{"formula": "GaAlP2", "sg": "I-42d", "case": "In substituting for Al, 1 in 8", "xc": "GGA-PBEsol", "substitution energy [eV]": 0.9}
{"formula": "Ge₅C", "sg": "No. 119", "case": "In_C defect, sublattice concentration 1/5", "xc": "GGA-PBEsol", "substitution energy [eV]": -2.9}
{"formula": "zinc-blende mercury selenide", "case": "Bi_Se defect, sublattice concentration 1/16", "xc": "AM05", "remark": "doubtful: it includes the strain energy of another functional's geometry", "substitution energy [eV]": 1.4}
{"formula": "ordered Zr₀.₅Ti₀.₅S₂", "sg": "No. 164", "case": "P_S defect (next to 3 Zr), sublattice concentration 1/16", "xc": "PBE+D3(BJ)", "substitution energy [eV]": 2.5}
{"formula": "SnPtS₂Se₂", "sg": "No. 156", "case": "Bi_Se defect (site 1 of 2), sublattice concentration 1/8", "xc": "rev-vdW-DF2", "remark": "doubtful", "substitution energy [eV]": 1.0}
{"formula": "pyrite-type CdS2", "sg": "Pa-3", "case": "Br substituting for S, 1 in 16", "xc": "SevenNet-l3i5 (machine-learned potential)", "substitution energy [eV]": 0.1}
{"formula": "CdSnTe₃", "sg": "No. 160", "case": "Sb_Sn defect, sublattice concentration 1/7", "xc": "GGA-PBE", "substitution energy [eV]": 0.2}
{"formula": "zinc-blende GaBi", "sg": "F-43m", "case": "Cd substituting for Ga, 1 in 16", "xc": "GGA-PBEsol", "substitution energy [eV]": 0.2}
{"formula": "In3GaBr3", "sg": "Pm-3m", "case": "Ge substituting for Ga, 1 in 4", "xc": "SevenNet-0 (machine-learned potential)", "substitution energy [eV]": 0.0}
{"formula": "ZrNb3Si2C6", "sg": "P3m1", "case": "B substituting for C (site 3 of 6), 1 in 18", "xc": "r²SCAN", "substitution energy [eV]": 1.0}
{"formula": "WTaSeTe3", "sg": "P3m1", "case": "V substituting for W, 1 in 4", "xc": "DFT-LDA", "remark": "doubtful: it includes the strain energy of another functional's geometry", "substitution energy [eV]": -0.8}
{"formula": "Pd₃Ni₄Ge₄Si", "sg": "No. 42", "case": "Zn_Pd defect (site 1 of 2), sublattice concentration 1/6", "xc": "DFT-LDA", "remark": "doubtful: it includes the strain energy of another functional's geometry", "substitution energy [eV]": 0.7}
{"formula": "Ge3Si", "sg": "P3m1", "case": "In substituting for Ge (site 5 of 6), 1 in 24", "xc": "SCAN", "remark": "doubtful: it includes the strain energy of another functional's geometry", "substitution energy [eV]": 0.7}
{"formula": "ordered Ga₀.₅Al₀.₅N", "sg": "No. 8", "case": "In_Al defect (site 1 of 3), sublattice concentration 1/9", "xc": "GGA-PBEsol", "substitution energy [eV]": 3.4}
{"formula": "ordered In₀.₇₅Ga₀.₂₅Te₀.₂₅Se₀.₇₅", "sg": "No. 156", "case": "I_Se defect (site 1 of 3), sublattice concentration 1/12", "xc": "PBE+D3(BJ)", "remark": "doubtful", "substitution energy [eV]": 0.4}
{"formula": "chromium silicon telluride", "case": "Fe_Cr defect in a sheet, sublattice concentration 1/6", "xc": "GGA-PBEsol", "remark": "doubtful", "substitution energy [eV]": 0.7}
{"formula": "B1 strontium telluride", "case": "As_Te defect, sublattice concentration 1/16", "xc": "PET-OMat-S (machine-learned potential)", "substitution energy [eV]": 1.8}
{"formula": "BiSb₃Se₃Te₃", "sg": "No. 1", "case": "As_Sb defect (next to 2 Se and 4 Te), sublattice concentration 1/9", "xc": "PBE+D3(BJ)", "remark": "doubtful", "substitution energy [eV]": 0.5}
{"formula": "Hf₃TaC₂N₂", "sg": "No. 166", "case": "Ti_Hf defect (next to 6 N), sublattice concentration 1/12", "xc": "SevenNet-l3i5 (machine-learned potential)", "substitution energy [eV]": 0.3}
{"formula": "ordered In₀.₂₅Al₀.₇₅As", "sg": "No. 139", "case": "Ge_Al defect (site 2 of 2), sublattice concentration 1/12", "xc": "GGA-PBEsol", "substitution energy [eV]": 0.6}
{"formula": "ordered W₀.₅Mo₀.₅C", "sg": "No. 25", "case": "N_C defect (next to 2 Mo and 4 W), sublattice concentration 1/16", "xc": "GGA-PBEsol", "substitution energy [eV]": -1.4}
{"formula": "WGeSi", "sg": "No. 107", "case": "Zn_Ge defect, sublattice concentration 1/9", "xc": "SevenNet-0 (machine-learned potential)", "substitution energy [eV]": 0.4}
{"formula": "ordered In₀.₅Ga₀.₅Se₀.₇₅Te₀.₂₅", "sg": "No. 1", "case": "P_Se defect (site 1 of 3), at a (100) biaxial strain of +1% (ordered structure's axes), site fraction 1/12", "xc": "PET-OMAD-S+D3(BJ) (machine-learned potential)", "substitution energy [eV]": 1.1}
{"formula": "In₂CTe", "sg": "No. 160", "case": "As_C defect, sublattice concentration 1/7", "xc": "GGA-PBE", "substitution energy [eV]": -2.8}